Simulation summary

AlSr [#194] by MS-PBEl (remark: doubtful: it includes the strain energy of another functional's geometry) -> E_form -0.21 eV atom⁻¹
W4V5Ta [#123] by r2SCAN -> E_form -0.06 eV atom⁻¹
ordered Hf1.5Zr0.5TiNi [#107] by optB88-vdW (remark: doubtful: it includes the strain energy of another functional's geometry) -> E_form -0.20 eV atom⁻¹
La2S3 [C2/m] by PET-MAD-S 1.6 (machine-learned potential) -> E_form -2.43 eV atom⁻¹; vs experiment: La2S3 (phase not stated): formation enthalpy = -296 kcal/mol (298 K)
Ca2Mn2P2N [C2/m] by r2SCAN -> E_form -0.93 eV atom⁻¹
Ru2Ni3AlSi4 [Cmmm] by PBEsol -> E_form -0.58 eV atom⁻¹
ordered ZrI2.5Br0.5 [#38] by PET-OMat-S (machine-learned potential) (remark: doubtful: it includes the strain energy of another functional's geometry) -> E_form -1.19 eV atom⁻¹
ordered Hf0.5Ti1.5C [#164] by PBEsol -> E_form -0.66 eV atom⁻¹
Al2PtBa2 [#166] by PET-OMAD-S (machine-learned potential) -> E_form -0.58 eV atom⁻¹
Ga2Zn3AlCu10 [#38] by PET-OMAD-S (machine-learned potential) -> E_form -0.13 eV atom⁻¹
Ni2W [#71] by r2SCAN -> E_form -0.04 eV atom⁻¹
ordered W0.4Mo0.6S0.8Se1.2 [#8] by r2SCAN+D3(BJ) -> E_form -0.84 eV atom⁻¹